crystal & symmetry & case & functional & remark & result \\
\hline
isolated slab with 4 metal-atom layers built from bulk ferroelectric Pca21 ZrO$_{2}$ in the (101) orientation & - & polar axis [001], coverage of 3 H$_{2}$O per 37 Å² on each face, with 1 H⁺ per 37 Å² shifted from the positive face to the negative face & r2SCAN+rVV10 & not checked against measurements; the bare film is only metastable; sensitive to the arrangement of H & shift in bulk-based ionization potential from the bare-slab value (averaged over both surfaces) -0.60 eV \\
bond scission in Si$_{2}$Cl$_{6}$* yielding SiCl$_{2}$SiCl$_{3}$* + Cl* on Si-terminated NiSi$_{2}$(111) after adsorption of an additional 15.6 Si atoms nm⁻² & - & in-plane cell area 1.15 nm² & harmonic transition-state theory on RPBE//rev-vdW-DF2 & may be too fast, as any rise to the separated fragments isn't counted; the reactant is unbound in this method, so this means little & decadic logarithm of the forward rate coefficient in s⁻¹ at 200 °C 1.0; decadic logarithm of the forward rate coefficient in s⁻¹ at 300 °C 3.0; decadic logarithm of the forward rate coefficient in s⁻¹ at 400 °C 4.4 \\
monoclinic HfO2 & P21/c & P on O's site, threefold O site, charge -1, P relaxed off the site, no free-carrier scattering, 1e20 defects/cm³ & PBEsol (partly with r2SCAN force constants) + T-matrix and Boltzmann transport & the same calculation in r2SCAN missed its lab check on dopants that give free carriers; the host's anharmonic force constants fit less well than usual & mode-averaged phonon scattering rate at 1.5 THz due solely to defect-induced mass disorder 0.0098 ns⁻¹; mode-averaged phonon scattering rate at 2 THz due solely to defect-induced mass disorder 0.031 ns⁻¹; mode-averaged phonon scattering rate at 3 THz due solely to defect-induced mass disorder 0.27 ns⁻¹; mode-averaged phonon scattering rate at 4 THz due solely to defect-induced mass disorder 2.7 ns⁻¹; mode-averaged phonon scattering rate at 6 THz due solely to defect-induced mass disorder 15 ns⁻¹; mode-averaged phonon scattering rate at 8 THz due solely to defect-induced mass disorder 28 ns⁻¹ \\
amorphous gallium-zinc oxide (1:1 Ga:Zn) & - & O atom (neighbours Ga at 1.83 Å (which has 4 O), Zn at 1.91 Å (4 O), Zn at 1.94 Å (3 O); 3.03 Å from the defect) at an O vacancy (charge 0; the missing O was bonded to 1 Ga and 2 Zn; nearest metals Ga at 1.5 Å, Zn at 1.6 Å, Zn at 1.8 Å, Zn at 2.9 Å and Zn at 3.8 Å), spectral broadening 1 eV, measured ZnO peak used as the energy calibration standard & r2SCAN with a full core hole & such values missed their lab check; a learned potential made the glass & X-ray absorption onset E$_{onset}$ at the O K edge (0.25 Mb criterion) 532.00 eV; centre of gravity of the oxygen K-edge X-ray absorption spectrum over 528–548 eV 538.49 eV; E$_{peak}$ of the O K-edge absorption (single peak) 535.6 eV \\
bare (110) face of NiAl & - & Cl atom (bonded to W) of intact adsorbed WCl6, adsorbate coverage of 1.08 per nm² & r2SCAN ΔSCF on r2SCAN+rVV10 geometries & not checked against measurements; partly dissociated, with a bond stretched by over 18%; may be in another magnetic state; at best metastable, as a reacted form is lower & Cl 2p3/2 BE shift, initial-state part (adsorbate-free surface WF added, reference: Cl bonded to W in gas-phase WCl$_{6}$) -1.48 eV \\
amorphous gallium-zinc oxide (2:1 Ga:Zn) & - & Ga atom (neighbours O at 1.81, 1.83, 1.86 and 1.87 Å; nearest metal Zn at 3.13 Å; 6.2 Å from the defect) at an O vacancy holding one H (charge 0; as H on metal; the missing O was bonded to 2 Ga and 1 Zn; nearest metals Ga at 1.8 Å, Ga at 1.8 Å, Zn at 2.2 Å, Ga at 3.0 Å and Zn at 3.1 Å) & r²SCAN & a learned potential made the glass; this form is never the stable one in HSE06 & N$_{s}$↑ − N$_{s}$↓ in the atom's PAW sphere 0.002 electrons; p spin population ρ$_{p}$ inside the atom's PAW sphere 0.002 electrons; d-projected spin population within the atomic PAW sphere 0.000 electrons \\
bilayer of GaSe-type GaInSe2 (Se-Ga-In-Se from the bottom) with its upper layer shifted 1/6 of the cell's long diagonal from AbbA AccA stacking & - & sites lettered from the bottom, anions in capitals, AbbA BaaB is at 1/3 & r2SCAN+rVV10 & not checked against measurements & energy relative to AbbA BaaB stacking 46.18 meV per unit cell; interlayer gap Δz between the interfacial atomic planes 3.605 Å; electrostatic potential difference (vacuum above minus vacuum below) -468.8 mV \\
wurtzite GaN & - & manganese dopant on a gallium site adjacent to a magnesium dopant on a gallium site, charge +1, spin 1, about Cs symmetry, nucleus: Mg with 4 N at 2.02 to 2.14 Å, part of the defect, 3.19 Å from the atom with the most spin & HSE06 & the isotropic part lacks core polarization & ²⁵Mg Fermi contact term a$_{iso}$ -1.10 MHz; b(²⁵Mg) = (A∥ − a)/2 -0.18 MHz \\
amorphous mixed oxide of indium, gallium and zinc in the atomic proportions 1:3:2 & - & O atom (bonded to 2 In and 1 Ga at 1.83 to 2.15 Å), defect-free quenched configuration #6 & LAK on r2SCAN geometries & such values missed their lab check; a learned potential made the glass & nuclear quadrupole coupling constant C_Q of ¹⁷O 6.19 MHz \\
the gas-phase protolysis Ti(CH3)Cl3 + (CH3)3CNH2 → Ti((CH3)3CNH)Cl3 + CH4 & - & - & ωB97X-D3(BJ) & - & newly formed Ti–N bond distance in product 1 1.82 Å; MBO of the newly formed Ti–N bond in product 1 1.28; q_Ti (Hirshfeld, product 1) 0.44 e; new H–C bond length in the second product 1.10 Å; MBO of the newly formed H–C bond in product 2 1.00 \\
ordered Hf$_{0.5}$Zr$_{0.5}$O$_{2}$ & Pc & oxygen vacancy defect adjacent to a magnesium dopant on a hafnium site, polar orthorhombic phase, Hf and Zr in alternate (001) planes, charge +1, spin 1/2, on the O site with 2 Hf and 1 Zr at a mean 2.11 Å, about C1 symmetry, nucleus: O with 2 Zr at 2.03 to 2.29 Å and 1 Hf at 2.11 Å, 2.55 Å from the atom with the most spin & DD-PBE0 on HSE06 geometries & this charge is never the stable one & isotropic hyperfine parameter a for ¹⁷O -15.1 MHz; A$_{dip}$(¹⁷O) (A∥ = A$_{iso}$ + 2A_dip) -17.6 MHz; C$_{Q}$(¹⁷O) 2.03 MHz; Voronoi atomic spin population ρ 0.102 electrons \\
amorphous mixed oxide of indium, gallium and zinc in the atomic proportions 1:2:1 & - & Zn atom (bonded to 4 O; 3.95 Å from the defect) at interstitial H (charge +1; as a hydroxyl; nearest metals Zn at 2.3 Å, In at 2.4 Å, Ga at 2.6 Å, In at 2.6 Å and Ga at 2.8 Å) & r²SCAN & such values missed their lab check; a learned potential made the glass & ⁶⁷Zn quadrupole coupling C_Q (eQV_zz/h) 14.4 MHz; electric field gradient asymmetry parameter 0.06 \\
bare (10$\bar{1}$0) face of AlN & - & surface Al atom (bonded to 3 N, and to O of the adsorbate; level with the adsorbate-free surface's top heavy atom; one of 5 alike) beside reacted W(CO)6 (split into C6O5W (on Al and N) and O (on Al)), adsorbate coverage of 1.08 per nm² & r2SCAN on r2SCAN+rVV10 geometries & other products may be lower & initial-state Bader charge of Al (no core hole) 2.42 e; net Bader charge of the core-ionized aluminum atom, core-hole charge included 2.72 e; CLS_max − CLS_min for Al 2p3/2 over like atoms (initial state) 0.96 eV \\
4H-SiC & - & carbon interstitial adjacent to a scandium dopant on a silicon site, minimum-energy configuration at every charge state & DD-r2SCAN & not checked against measurements & relaxation volume in charge state -1 with the Fermi level at the valence band maximum 19.8 Å3; charge-state -1 relaxation volume, Fermi level pinned to the conduction band edge 19.3 Å3; strain derivative of the defect formation energy, dE_f/dε, for biaxial tension in the (001) plane, q = -1, E$_{F}$ at the VBM -653 meV/%; strain derivative of the defect formation energy for uniaxial stress along [100] (tensile strain positive), charge state -1, E$_{F}$ at the VBM, minimum over defect orientations -309 meV/%; max. dE_f/dε over orientations (uniaxial stress ∥ [100], tensile ε > 0, q = -1, E$_{F}$ = E$_{VBM}$) -163 meV/% \\
Na$_{2}$Si$_{2}$O$_{5}$ with an amorphous structure & - & reaction Na-O + H2 → Na-H + H-O of one molecule with one Na-O bond, at one 2.34 Å bond picked for a low transition state and for a low product, with the attacked Na bonded to 4 O, and the leaving O to 1 Si and 3 Na at angles of 101°, 104° and 135° to the bond, in the product & r2SCAN+rVV10 & a learned potential made the glass; other bonds change too; the attacked bond doesn't fully break & Bader charge on Na at the site of attack 0.88 e; leaving O Bader charge -1.51 e; partial charge (Bader) on the attacking H of the molecule -0.78 e; partial charge (Bader) on the transferred H 0.65 e \\
TiTaN2 & I41/amd & F trapped at a vacancy of Ta, F next to 6 N and 2 Ta and 1 Ti, one Ti atom moved from its own site to a site of Ta & PBEsol on rescaled r2SCAN geometries & not checked against measurements; the real crystal is probably full of vacancies, unlike this ideal one; the lone vacancy reconstructs, with one Ti atom moved from its own site to a site of Ta & binding energy of interstitial fluorine to the vacancy excluding ZPE (positive for attraction) 2.08 eV; F–vacancy binding energy (relative to interstitial F, positive for attraction, with r2SCAN ZPE correction) 2.08 eV \\
V_O with NH added, near the amorphous La$_{2}$O$_{3}$/amorphous SiO$_{2}$ interface & - & z = 0.5 Å into amorphous La$_{2}$O$_{3}$, with z = 0 at interface 1 & TASK & one site in one model; a metastable level in HSE06; the passivant doesn't stay bonded at the defect; an unsure charge correction; its depth differs with its charge; the same calculation in HSE06 missed its lab check & (+3/+2) charge transition level above the a-La$_{2}$O$_{3}$ VBM 1.25 eV \\
intermediate species in Si–O bond rupture through attack of NH$_{2}$O⁻ on Si(OSiH$_{3}$)$_{3}$-OH (a molecular model of SiO$_{2}$) in aqueous medium & - & 3 further explicit waters, etchant at 1 mol/L, associative path; at this point: adduct & ωB97M-V/SMD//B3LYP-D4 & - & Wiberg bond index (WBI) for the Si-O bond to the departing group 0.70; IAO atomic charge at the Si centre 1.84 e; IAO charge on the leaving O -0.90 e \\
amorphous indium-gallium oxide (1:5 In:Ga) & - & O atom (bonded to 1 In and 2 Ga; 3.15 Å from the defect) at an O vacancy holding one H (charge +1; as H on metal; the missing O was bonded to 1 In and 2 Ga; nearest metals Ga at 1.9 Å, Ga at 2.1 Å, In at 2.2 Å, Ga at 3.6 Å and Ga at 3.6 Å) & r²SCAN & not checked against measurements; a learned potential made the glass; without the cell's charged background, about 0.2 eV higher per unit of positive charge; with the core hole its sign may differ & initial-state O 1s core-level binding energy shift relative to the O average in the defect-free film -0.75 eV; change in the atom's initial-state O 1s binding energy on introducing the defect -0.01 eV \\
a single W adatom at a close-packed step of Au(100) & - & - & r2SCAN+rVV10 & this method missed its lab check on metal adatoms; one such structure, met by chance & atomic adsorption energy with respect to the isolated atom, once incorporated into or reconstructing the surface -5.066 eV \\
reaction SiHCl$_{3}$* → SiHCl$_{2}$* + Cl* on Si-terminated IrSi(011) (axes b < a < c) precovered with 7.6 Si per nm² & - & in-plane cell area 1.57 nm² & r2SCAN+rVV10//rev-vdW-DF2 & the same calculation in rev-vdW-DF2 missed its lab check on clean surfaces' barriers; the surface itself rearranges; a pose with a barely broken bond is lower; an adsorbed state may be short-lived; the saddle is mainly another motion than the bond's breaking & transition-state energy relative to the separately adsorbed products 1.60 eV \\
substitutional Sc on one Si site 4.4 Å below the Si-terminated (112) surface of tetragonal WSi$_{2}$ & - & - & RPBE on rescaled rev-vdW-DF2 geometries & the same calculation in rev-vdW-DF2 missed its lab check on pure metals & E$_{sub}$ (Sc replacing Si, solid Sc and Si as references) 1.13 eV \\
Nb4N3 & I4/mmm & Zn migration by the vacancy mechanism, on Nb's site, paired with a vacancy of Nb, rich limits set by the pure elements or spontaneous vacancies, ignoring other compounds & optB86b-vdW on r2SCAN geometries & the same calculation in r2SCAN missed its lab check; diffusion in real samples may be far faster & activation energy for diffusion including vacancy formation in the niobium-rich limit 5.28 eV; activation energy for diffusion including vacancy formation in the nitrogen-rich limit 3.27 eV \\
H-terminated Si(110) except at the reaction site & - & reaction SiH2Cl2(g) → SiHCl2* + H* (dissociative adsorption) at two top atoms that face each other across a trough (bare Si and bare Si), A = 1.25 nm² per surface cell & RPBE//r2SCAN+rVV10 & r2SCAN+rVV10 missed its lab check on barriers; a barrierless path may exist & barrier height referenced to the adsorbed state 0.20 eV; E$_{TS}$ relative to separated reactants 0.42 eV; reverse barrier height E$_{b}$,rev 2.07 eV; overall energy barrier (largest rise from any state to a later one) 0.42 eV \\
Ru & P6$_{3}$/mmc & periodically ordered alloy containing 1 As_Ru per 16 Ru lattice sites, neutral Ru$_{15}$As supercell, space group P$\bar{6}$m2, uniaxial tension along [0001], all other stress components relaxed & r²SCAN & run without spin, though a magnetic state lies lower at the highest stress & d(Ru–As) of the most stretched bond at tensile strain ε = 10% 2.929 Å; d(Ru–As) of the most stretched bond at tensile strain ε = 11.1% 2.969 Å; d(Ru–As) of the most stretched bond at tensile strain ε = 12.5% 3.024 Å; d(Ru–As) of the most stretched bond at tensile strain ε = 15% 3.113 Å \\
clean (0001)-oriented α-Al$_{2}$O$_{3}$ surface & - & surface Al atom (bonded to 3 O, and to N of the adsorbate; 0.5 Å above the adsorbate-free surface's top heavy atom) beside the adsorbed product of the step SiH3* → SiH2* + H* (earlier: SiH3(NiPr2) dissociates at its bond to NiPr2), adsorbate coverage of 0.73 per nm² & r2SCAN on r2SCAN+rVV10 geometries & the product may have lower forms & initial-state Bader charge of Al (no core hole) 2.46 e; net Bader charge of the core-ionized aluminum atom, core-hole charge included 2.88 e \\
amorphous InGaZnO4 (cooled at 270 K/ps) & - & O atom (bonded to 1 Ga and 2 Zn; 3.28 Å from the defect) at an O vacancy with one H 3.5 Å away (charge -1; as H on metal; the missing O was bonded to 1 In and 3 Zn; the metals nearest to the vacant site are In at 1.6 Å, In at 1.8 Å, Zn at 2.0 Å, Zn at 3.6 Å and In at 3.9 Å) & LAK on r2SCAN geometries & such values missed their lab check; a learned potential made the glass; metals trap two of the electrons, and in HSE06 such forms are almost never as stable as charge +1; includes a lasting rearrangement of the glass & nuclear quadrupole coupling constant C_Q of ¹⁷O 4.12 MHz \\
gaseous TiF3(NH2) & - & name: amidotrifluorotitanium & binary-encounter-Bethe (BEB) theory on G0W0 levels//ωB97X-D3(BJ) & not checked against measurements & σ$_{max}$ (total electron-impact ionization) 9.38 Å²; electron ionization (EI) cross-section peak energy 104 eV \\
the aqueous cleavage of the Si-H bond of SiH(SiH3)2-H (a cluster model of silicon) by HF & - & 2 further explicit waters, etchant at 1 mol/L, associative path & ωB97M-V/SMD//B3LYP-D4 & this method missed its lab check; the change with temperature is unreliable & effective activation Gibbs energy at 80 °C (maximum rise above the lowest preceding minimum, reactants included) 124.1 kJ/mol; per-bond log10 TST rate (rate in s⁻¹) for 1 M etchant at T = 80 °C -5.5 \\
all-amorphous HfO$_{2}$-on-In$_{3}$GaZn$_{2}$O$_{8}$ stack & - & In atom (bonded to 1 H at 1.83 Å and 4 O at 2.02 to 2.19 Å; bonded to the added H; 1.3 Å into the amorphous In3GaZn2O8 from the interface) at an O vacancy with added 2 H (charge +2; 1.3 Å into the amorphous In3GaZn2O8 from the interface) in a stack & HSE06 & one small model of the interface & ground-state intrinsic atomic orbital charge q$_{IAO}$ of In 1.10 e \\
tetragonal N5 Ta4 & I4/m & V_N–C complex, the lowest of the inequivalent N sites, C coordinated by 5 Ta, vacancy formation included, C supplied by CH$_{4}$ releasing H$_{2}$, removed N to the pure element & PBEsol on rescaled r2SCAN geometries & not checked against measurements & solution energy without ZPE correction 3.04 eV; dissolution energy with r2SCAN zero-point correction 2.52 eV \\
an extra Co atom in amorphous Sc2O3 & - & mean over cells' lowest sites & r²SCAN & not checked against measurements; a learned potential made the glass & (2+/3+) charge transition level above the VBM 1.34 eV; (+/2+) charge transition level above the VBM 2.40 eV; (0/+) charge transition level above the VBM 3.34 eV; (-/0) charge transition level above the VBM 3.86 eV \\